{"compound": "ZnMg3Sr", "space_group": "P21/m", "method": "r2SCAN", "magnitude of e²qQ/h at the Zn site [MHz]": 8.60, "highest Zn NQR frequency [MHz]": 2.49}
{"compound": "Ti2UNa2Te6", "space_group": "C2/m", "method": "r2SCAN+rVV10", "magnitude of e²qQ/h at the Ti site [MHz]": 12.0, "highest Ti NQR frequency [MHz]": 2.57}
{"compound": "SnGaV", "space_group": "Pnma", "method": "r2SCAN", "magnitude of e²qQ/h at the Ga site [MHz]": 49.4, "highest Ga NQR frequency [MHz]": 26.1, "main component V_zz of the EFG tensor at Sn [×10²¹ V/m²]": -23.4, "asymmetry parameter η of the Sn EFG tensor": 0.45}
{"compound": "TiBeCs2Te4", "space_group": "Fddd", "method": "r2SCAN+rVV10", "magnitude of e²qQ/h at the Be site [MHz]": 0.052, "highest Be NQR frequency [MHz]": 0.027, "main component V_zz of the EFG tensor at Ti [×10²¹ V/m²]": 0.43, "asymmetry parameter η of the Ti EFG tensor": 0.62, "magnitude of e²qQ/h at the Ti site [MHz]": 2.59, "highest Ti NQR frequency [MHz]": 0.532}
{"compound": "Al2CaSe4", "space_group": "Cccm", "method": "r2SCAN+rVV10", "magnitude of e²qQ/h at the Al site [MHz]": 3.36, "highest Al NQR frequency [MHz]": 0.980}
{"compound": "LaAu2(SO4)4", "space_group": "C2/m", "method": "r2SCAN", "magnitude of e²qQ/h at the S site [MHz]": 4.88, "highest S NQR frequency [MHz]": 2.52}
{"compound": "Mn2CoTe4", "space_group": "C2/m", "method": "r2SCAN", "magnitude of e²qQ/h at the Mn site [MHz]": 4.35, "highest Mn NQR frequency [MHz]": 1.27}
{"compound": "SnScCuTe2Se", "space_group": "Cmcm", "method": "r2SCAN", "magnitude of e²qQ/h at the Sc site [MHz]": 6.11, "highest Sc NQR frequency [MHz]": 1.31, "main component V_zz of the EFG tensor at Sn [×10²¹ V/m²]": 4.13, "asymmetry parameter η of the Sn EFG tensor": 0.04, "main component V_zz of the EFG tensor at Te [×10²¹ V/m²]": -7.19, "asymmetry parameter η of the Te EFG tensor": 0.76}
{"compound": "BiSr2Sb2", "space_group": "Immm", "method": "r2SCAN+rVV10", "magnitude of e²qQ/h at the Bi site [MHz]": 1285, "highest Bi NQR frequency [MHz]": 210, "main component V_zz of the EFG tensor at Sb [×10²¹ V/m²]": 35.0, "asymmetry parameter η of the Sb EFG tensor": 0.90, "magnitude of e²qQ/h at the Sb site [MHz]": 460, "highest Sb NQR frequency [MHz]": 124}
{"compound": "RuRb3OF5", "space_group": "I4mm", "method": "r2SCAN", "magnitude of e²qQ/h at the O site [MHz]": 2.59, "highest O NQR frequency [MHz]": 0.776}
{"compound": "CaLaPt2Zn2", "space_group": "P-3m1", "method": "r2SCAN", "magnitude of e²qQ/h at the La site [MHz]": 35.0, "highest La NQR frequency [MHz]": 7.51, "main component V_zz of the EFG tensor at Zn [×10²¹ V/m²]": 10.5, "asymmetry parameter η of the Zn EFG tensor": 0.00, "magnitude of e²qQ/h at the Zn site [MHz]": 30.8, "highest Zn NQR frequency [MHz]": 9.25}
{"compound": "KVO(SO4)2", "space_group": "P212121", "method": "r2SCAN", "magnitude of e²qQ/h at the V site [MHz]": 3.88, "highest V NQR frequency [MHz]": 0.751}
{"compound": "MnK2Sb2Se6", "space_group": "C2/m", "method": "r2SCAN+rVV10", "magnitude of e²qQ/h at the Mn site [MHz]": 18.7, "highest Mn NQR frequency [MHz]": 5.57, "main component V_zz of the EFG tensor at Sb [×10²¹ V/m²]": 0.78, "asymmetry parameter η of the Sb EFG tensor": 0.32, "magnitude of e²qQ/h at the Sb site [MHz]": 10.2, "highest Sb NQR frequency [MHz]": 3.00}
{"compound": "In2Au3Ba", "space_group": "Cmcm", "method": "r2SCAN", "magnitude of e²qQ/h at the In site [MHz]": 145, "highest In NQR frequency [MHz]": 23.8}
{"compound": "Mg2CrSbO6", "space_group": "P21/m", "method": "r2SCAN+U", "magnitude of e²qQ/h at the Sb site [MHz]": 207, "highest Sb NQR frequency [MHz]": 61.2}
{"compound": "Co7Ti4Ge6", "space_group": "Im-3m", "method": "r2SCAN", "magnitude of e²qQ/h at the Ge site [MHz]": 15.1, "highest Ge NQR frequency [MHz]": 2.52}
{"compound": "PtHfSc", "space_group": "Pnma", "method": "r2SCAN", "magnitude of e²qQ/h at the Hf site [MHz]": 1089, "highest Hf NQR frequency [MHz]": 232}
{"compound": "ZnPd4Ba2Ge3", "space_group": "P-4m2", "method": "r2SCAN", "magnitude of e²qQ/h at the Zn site [MHz]": 11.8, "highest Zn NQR frequency [MHz]": 3.54}
{"compound": "BiInRh2Nb2", "space_group": "I-42d", "method": "r2SCAN", "magnitude of e²qQ/h at the Bi site [MHz]": 45.1, "highest Bi NQR frequency [MHz]": 7.52}
{"compound": "Ba2Mg4AlGe3", "space_group": "P-4m2", "method": "r2SCAN", "magnitude of e²qQ/h at the Al site [MHz]": 16.5, "highest Al NQR frequency [MHz]": 4.94}
{"compound": "In3ZrHf2", "space_group": "Cmmm", "method": "r2SCAN", "magnitude of e²qQ/h at the Zr site [MHz]": 23.7, "highest Zr NQR frequency [MHz]": 7.10}
{"compound": "CrGa2InS6", "space_group": "C2/c", "method": "r2SCAN", "magnitude of e²qQ/h at the Ga site [MHz]": 12.7, "highest Ga NQR frequency [MHz]": 7.24, "main component V_zz of the EFG tensor at Cr [×10²¹ V/m²]": -0.48, "asymmetry parameter η of the Cr EFG tensor": 0.59, "magnitude of e²qQ/h at the Cr site [MHz]": 1.75, "highest Cr NQR frequency [MHz]": 0.924}
{"compound": "Th2AsI2", "space_group": "P-3m1", "method": "r2SCAN+rVV10", "magnitude of e²qQ/h at the As site [MHz]": 22.4, "highest As NQR frequency [MHz]": 11.2, "main component V_zz of the EFG tensor at I [×10²¹ V/m²]": 3.32, "asymmetry parameter η of the I EFG tensor": 0.00, "magnitude of e²qQ/h at the I site [MHz]": 55.3, "highest I NQR frequency [MHz]": 16.6}
{"compound": "ZnCeKTe3", "space_group": "Cmcm", "method": "r2SCAN+rVV10", "magnitude of e²qQ/h at the Zn site [MHz]": 9.61, "highest Zn NQR frequency [MHz]": 2.79}
{"compound": "GaMn2Hf3", "space_group": "P4/mmm", "method": "r2SCAN", "magnitude of e²qQ/h at the Ga site [MHz]": 9.70, "highest Ga NQR frequency [MHz]": 4.85}
{"compound": "Ti2LaCa2O7", "space_group": "I4/mmm", "method": "r2SCAN+U", "magnitude of e²qQ/h at the La site [MHz]": 7.18, "highest La NQR frequency [MHz]": 1.47, "main component V_zz of the EFG tensor at Ti [×10²¹ V/m²]": 3.04, "asymmetry parameter η of the Ti EFG tensor": 0.31, "magnitude of e²qQ/h at the Ti site [MHz]": 18.1, "highest Ti NQR frequency [MHz]": 3.85}
{"compound": "GaZnRh3Ca", "space_group": "P-6m2", "method": "r2SCAN", "magnitude of e²qQ/h at the Ga site [MHz]": 40.7, "highest Ga NQR frequency [MHz]": 20.4}
{"compound": "HgK2Rb2As2", "space_group": "R-3m", "method": "r2SCAN+rVV10", "magnitude of e²qQ/h at the K site [MHz]": 0.595, "highest K NQR frequency [MHz]": 0.297, "main component V_zz of the EFG tensor at As [×10²¹ V/m²]": 15.1, "asymmetry parameter η of the As EFG tensor": 0.00, "magnitude of e²qQ/h at the As site [MHz]": 114, "highest As NQR frequency [MHz]": 56.8}
{"compound": "MgBaO2", "space_group": "P3121", "method": "r2SCAN", "magnitude of e²qQ/h at the Mg site [MHz]": 9.13, "highest Mg NQR frequency [MHz]": 2.74, "main component V_zz of the EFG tensor at O [×10²¹ V/m²]": 1.71, "asymmetry parameter η of the O EFG tensor": 0.49, "magnitude of e²qQ/h at the O site [MHz]": 1.06, "highest O NQR frequency [MHz]": 0.304}
{"compound": "La3OS2", "space_group": "P-3m1", "method": "r2SCAN", "magnitude of e²qQ/h at the S site [MHz]": 1.45, "highest S NQR frequency [MHz]": 0.725}
{"compound": "C3H10Cl2N2Pd", "space_group": "Pbcm", "method": "r2SCAN+rVV10", "magnitude of e²qQ/h at the Cl site [MHz]": 28.7, "highest Cl NQR frequency [MHz]": 14.5}
{"compound": "Mn3Hf3Ge2Si", "space_group": "P-62m", "method": "r2SCAN", "magnitude of e²qQ/h at the Mn site [MHz]": 9.45, "highest Mn NQR frequency [MHz]": 2.83, "main component V_zz of the EFG tensor at Ge [×10²¹ V/m²]": -3.32, "asymmetry parameter η of the Ge EFG tensor": 0.00, "magnitude of e²qQ/h at the Ge site [MHz]": 15.7, "highest Ge NQR frequency [MHz]": 2.62}